Computed values

We ran DFT-PBEsol on Cr3Co (space group Immm) and found that its a-axis lattice constant is 2.853 Å, its lattice constant b is 3.945 Å, its lattice parameter c is 7.777 Å, its ρ is 8.154 g/cm^3, its mean nearest-neighbour (NN) spacing is 2.367 Å and its mean nearest-neighbour (NN) distance of cobalt for a coordination number of 14 is 2.586 Å. We ran HSE12s on a (110)-oriented surface of WNb (space group No. 38) (slab thickness = 8.3 Å) (remark: doubtful: it includes the strain energy of another functional's geometry) and found that its surface energy is 3.4 J/m². We ran GAM on a (11-20)-oriented surface of CrLaAs2 (space group No. 166) (slab thickness = 4.0 Å) and found that its work function Φ is 3.5 eV. We ran MACE-MPA-0 (machine-learned potential) on TaRh3Co3Al (space group Amm2) and found that its atomic volume is 13 Å³/atom. When a (110)-oriented surface of Ni2La2O5 (space group No. 84) (slab thickness = 9.3 Å) is calculated with MACE-MPA-0 (machine-learned potential), the surface energy is 1.0 J/m². When Ag2SiO3 (silver metasilicate) (space group No. 59) is calculated with SevenNet-0 (machine-learned potential), the Debye temperature (elastic) is 296.6 K. We ran DFT (r2SCAN) on RhIrSrO6 (space group No. 149) and found that its atomic volume is 14 Å³/atom. When the (100) surface of WMo3C4 (space group Pmn21) (5.8 Å film) is calculated with DFT-PBEsol, the work function Φ is 4.4 eV. When a (0001)-oriented surface of Ag3AuPt2 (space group No. 164) (slab thickness = 7.1 Å) is calculated with PET-OMat-S (machine-learned potential), the surface energy is 0.9 J/m². We ran DFT (r2SCAN) on a (001)-oriented surface of HfPo (space group No. 225) (slab thickness = 8.9 Å) (remark: doubtful) and found that its density of states N(E) averaged over approximately EF ± 0.2 eV is 1.411 states/eV per atom. When Cd3MgAsSe2I (space group No. 1) is calculated with PET-OMat-S (machine-learned potential), the ΔEf is -0.6 eV atom⁻¹. We ran Stillinger-Weber (force field) on Zn2HgS3 (space group No. 160) and found that its isotropic shear modulus μ (Hill approximation) is 27.00 GPa, its Hill-averaged Young's modulus is 73.32 GPa, its elastic stiffness coefficient c11 is 128.2 GPa, its elastic stiffness coefficient c12 is 66.88 GPa, its elastic stiffness coefficient c13 is 64.10 GPa and its elastic stiffness coefficient c33 is 126.7 GPa. When the (11-20) surface of MgHgI2 (space group R-3m) (12.3 Å film) is calculated with DFT-PBEsol, the ionization potential (IP) is 4.8 eV. We ran DFT (r2SCAN) on Ir substituting for Ru (site 4 of 4) in TaNbRu4Rh2 (space group Pmm2) (1 in 16) and found that its density of states N(E) averaged over approximately EF ± 0.4 eV is 0.882 states/eV per atom. We ran DFT (LDA) on Co_Ir in NiIrV6 (space group No. 200) (site fraction 1/4) and found that its density of states N(E) averaged over approximately EF ± 0.4 eV is 1.102 states/eV per atom. We ran PBEsol+SOC on a sheet of CoC4N2H4Cl2 (space group Cmmm) (1 layer) (remark: doubtful: differences from other cells or methods may come from unequal k-meshes, smearings or other settings) and found that its magnitude of the largest atomic orbital magnetic moment is 0.131 μB. We ran PBEsol+DMFT on Cd_Mn in MnTiZr2S6 (space group No. 146) (site fraction 1/4) and found that its largest long-lived d-shell local moment in the paramagnetic state is 3.990 μB and its highest instantaneous on-site magnetic moment of the d electrons is 4.088 μB. We ran N12 on a (100)-oriented surface of AgRaPoF (space group No. 129) (slab thickness = 7.0 Å) and found that its conduction band minimum below the vacuum level is 2.2 eV. When Al2BaB2O7 (space group No. 155) is calculated with MACE-MPA-0+D3(BJ) (machine-learned potential), the atomic volume is 15 Å³/atom. We ran mBEEF on Fe_Rh in Al3Cu2RhHf3 (space group No. 157) (site fraction 1/6) and found that its density of states N(E) averaged over approximately EF ± 0.4 eV is 0.657 states/eV per atom. When TiTeSe2 (space group No. 6) is calculated with DFT (LDA), the theoretical Eg is 0.0 eV. We ran hybrid DFT (HSE06) on N_S (site 8 of 9) in a sheet of Mo3W2S9Se (N doping level: 11.1%) (remark: doubtful) and found that its work function Φ is 6.0 eV. When a (11-20)-oriented surface of Al3InN4 (space group No. 160) (slab thickness = 8.0 Å) is calculated with DFT (LDA), the theoretical Eg is 1.2 eV. When neutral S_Sn (next to 3 S and 3 Se) in SnGeSSe3 (space group No. 156) (36-site supercell, all Δμ = 0 relative to the elemental phases) is calculated with r2SCAN+D3(BJ), the formation energy is 2.6 eV.